First-principles data

the reaction AlH(CH3)* → Al(CH3)* + H* on Al-terminated D023-ZrAl3(110) was studied in optB88-vdW//rev-vdW-DF2 (remark: the same calculation in rev-vdW-DF2 missed its lab check), where its activation energy from the adsorbed reactant equals 0.26 eV.